Calculated properties

[hybrid DFT (HSE06)] Ag2ZnSiO4 (Pc), -1.5% biaxial strain in the (001) plane: maximum first-shell O–neighbour separation r_max = 1.638 Å, relative change in the (001) interplanar spacing = 1.862 %
[DFT (r2SCAN)] Hf2Na2O5 (C2/m), -0.75% uniaxial strain along [100]: maximum first-shell O–neighbour separation r_max = 2.614 Å
[DFT (r2SCAN)] Ta2O5 (tantalum(V) oxide) (C2/m): maximum first-shell O–neighbour separation r_max = 2.089 Å
[hybrid DFT (HSE06)] Bi4Se3O4 (Amm2), -1.2% biaxial strain in the (010) plane: maximum first-shell O–neighbour separation r_max = 2.430 Å, relative change in the (010) interplanar spacing = 0.921 %
[DFT (r2SCAN)] GaAlSb2O8 (P2), +1% biaxial strain in the (001) plane: maximum first-shell O–neighbour separation r_max = 2.079 Å, relative change in the (001) interplanar spacing = -0.684 %
[DFT-PBEsol] TiO2 (titania) (Pna2_1), -1% uniaxial strain along [010]: maximum first-shell O–neighbour separation r_max = 1.804 Å, average Poisson strain = 0.437 %
[r2SCAN+rVV10] Sn3O4 (tritin tetroxide) (P2_1/c), +1.2% biaxial strain in the (100) plane: maximum first-shell O–neighbour separation r_max = 2.118 Å, relative change in the (100) interplanar spacing = -0.725 %
[r2SCAN+D3(BJ)] MgSnO3 (magnesium metastannate) (P2_1/m), +3% biaxial strain in the (001) plane: maximum first-shell O–neighbour separation r_max = 2.245 Å, relative change in the (001) interplanar spacing = -2.227 %
[DFT (r2SCAN)] Lu2Si2O7 (C2/m), at 16 GPa: maximum first-shell O–neighbour separation r_max = 1.616 Å, relative volume change = -9.204 %
[DFT (r2SCAN)] HfGeO4 (hafnium germanate) (Cmmm): maximum first-shell O–neighbour separation r_max = 2.090 Å